DFT results

AgNbO3 [R-3] was studied in GLLB-SC, where its effective mass of electrons equals 1.15 m0.
Within HSE06, a cadmium substitutional on aluminum in In₂GaAlO₆ [P6̄m2, no. 187] (1/4 substitution) is found to have a calculated widest gap in the density of states around E_F of 2.182 eV, a calculated energy gap between occupied and unoccupied states of 0.404 eV, a total spin magnetic moment of the cell of 1 Bohr magnetons and a maximum local spin moment of 0.223 Bohr magnetons.
Within PET-OMat-S (machine-learned potential), In₃NAs₂ [P3m1, no. 156] is found to have a mean atomic volume of 25 Å3/atom.
Within PBE+D3(BJ), a 2D sheet of AlN is found to have an ionization potential of 5.2 eV.
SrCaOsH₆ [F4̄3m, no. 216] was studied in HSE06, where its calculated band gap equals 3.9 eV.
Fe₅Co₄Ni [Cmmm, no. 65] was studied in PBEsol, where its density of electronic states g(E) within roughly 0.4 eV on either side of the Fermi level equals 0.926 states/eV per atom, its spin polarisation of the electronic states near the Fermi level equals -65.62 % and its maximum local spin moment equals 2.700 Bohr magnetons.
Within rVV10, the neutral tellurium vacancy (site 4 of 4) in Mo₂SSeTe₂ [Cm, no. 8] (24-atom supercell) is found to have a calculated energy gap between occupied and unoccupied states of 0.000 eV.
ZnSnO₃(100) surface [C2/m, no. 12] (t_film = 10.4 Å) was studied in HSE06@PBE, where its conduction band minimum below the vacuum level equals 4.9 eV.